Calculated properties

r2SCAN run on Al2Zn4Ag3 (C2/m, monoclinic) finished: mean Bader charge (Ag) = -0.67 e, mean Bader charge (Zn) = 0.05 e, mean Bader charge (Al) = 0.90 e
r2SCAN run on VW8Mo4 (R-3m) finished: mean Bader charge (V) = 0.84 e, mean Bader charge (W) = -0.16 e, mean Bader charge (Mo) = 0.11 e
r²SCAN+U run on MnNiAg2O4 (P2/m, monoclinic) finished: mean Bader charge (Ag) = 0.54 e, mean Bader charge (Ni) = 1.33 e, mean Bader charge (Mn) = 1.99 e, mean Bader charge (O) = -1.10 e
r²SCAN+rVV10 run on Zn(NH3)CO3 (Pna2_1, orthorhombic) finished: mean Bader charge (Zn) = 1.33 e, mean Bader charge (C) = 2.37 e, mean Bader charge (O) = -1.29 e, mean Bader charge (N) = -1.21 e, mean Bader charge (H) = 0.45 e
r2SCAN run on HfPd5Zn4 (P4/mmm) finished: mean Bader charge (Hf) = 1.52 e, mean Bader charge (Pd) = -0.67 e, mean Bader charge (Zn) = 0.46 e
r²SCAN+rVV10 run on NaCuSnCl6 (P-31c) finished: mean Bader charge (Na) = 0.89 e, mean Bader charge (Cu) = 0.74 e, mean Bader charge (Sn) = 2.11 e, mean Bader charge (Cl) = -0.62 e
r2SCAN run on Ba5B4O10F2 (C2/c, monoclinic) finished: mean Bader charge (Ba) = 1.65 e, mean Bader charge (B) = 2.39 e, mean Bader charge (O) = -1.61 e, mean Bader charge (F) = -0.85 e
r²SCAN+rVV10 run on PdAgTe3 (P-1, triclinic) finished: mean Bader charge (Ag) = 0.11 e, mean Bader charge (Pd) = -0.15 e, mean Bader charge (Te) = 0.01 e